First-principles data

Crystal, Case, Method, Remark, Result
melt-quenched amorphous tantalum-oxygen (28.6 at.% Ta and 71.4 at.% O), "vanadium-for-Ta substitution, mean over sites", HSE06, this method missed its lab check; a learned potential made the glass, "Et − EV, vertical transition +1 → 0 2.31 eV; Ec − E_vert(+1→0) 2.58 eV; Et − EV, vertical transition 0 → -1 3.76 eV; Ec − E_vert(0→-1) 1.12 eV; Et − EV, vertical transition -1 → 0 1.31 eV; Ec − E_vert(-1→0) 3.58 eV"
"melt-quenched amorphous indium-gallium-zinc-oxygen (14.3 at.% In, 14.3 at.% Ga, 14.3 at.% Zn and 57.1 at.% O)", "N-for-O substitution (NO), mean over sites", HSE06, this method missed its lab check; a learned potential made the glass; only 3 of 6 sites gave a value, "Et − EV, vertical transition 0 → +1 0.14 eV; Ec − E_vert(0→+1) 2.63 eV"
melt-quenched amorphous aluminum-nitrogen (50 at.% Al and 50 at.% N), "Ti-for-Al substitution (TiAl), mean over sites", HSE06, this method missed its lab check in oxides; a learned potential made the glass; only 2 of 6 sites gave a value, "Et − EV, vertical transition -1 → 0 2.56 eV; Ec − E_vert(-1→0) 0.98 eV"
melt-quenched amorphous Si₃N₄, "Ca-for-Si substitution (CaSi), mean over sites", HSE06, this method missed its lab check in oxides; a learned potential made the glass; only 1 of 6 sites gave a value, "Et − EV, vertical transition -2 → -1 0.82 eV; Ec − E_vert(-2→-1) 3.66 eV"
"melt-quenched amorphous hafnium-silicon-nitrogen-oxygen (18.2 at.% Hf, 18.2 at.% Si, 18.2 at.% N and 45.5 at.% O)", "O on the N site (ON), mean over sites", HSE06, this method missed its lab check in oxides; a learned potential made the glass, "Et − EV, vertical transition -1 → 0 1.58 eV; Ec − E_vert(-1→0) 2.80 eV"
melt-quenched amorphous hafnium-oxygen (33.3 at.% Hf and 66.7 at.% O), "Pt interstitial defect (Ptᵢ), mean over sites", HSE06, this method missed its lab check; a learned potential made the glass, "Et − EV, vertical transition -1 → 0 2.58 eV; Ec − E_vert(-1→0) 3.04 eV"
melt-quenched amorphous yttrium-oxygen (40 at.% Y and 60 at.% O), "Co-for-Y substitution (CoY), mean over sites", HSE06, this method missed its lab check; a learned potential made the glass, "Et − EV, vertical transition +1 → 0 1.90 eV; Ec − E_vert(+1→0) 3.25 eV; Et − EV, vertical transition 0 → -1 3.14 eV; Ec − E_vert(0→-1) 2.02 eV; Et − EV, vertical transition -1 → 0 0.68 eV; Ec − E_vert(-1→0) 4.47 eV"
"melt-quenched amorphous aluminum-magnesium-oxygen (28.6 at.% Al, 14.3 at.% Mg and 57.1 at.% O)", "Os-for-Mg substitution (OsMg), mean over sites", HSE06, this method missed its lab check; a learned potential made the glass, "Et − EV, vertical transition +3 → +2 2.05 eV; Ec − E_vert(+3→+2) 3.12 eV; Et − EV, vertical transition +2 → +1 3.44 eV; Ec − E_vert(+2→+1) 1.74 eV; Et − EV, vertical transition +1 → +2 0.78 eV; Ec − E_vert(+1→+2) 4.40 eV"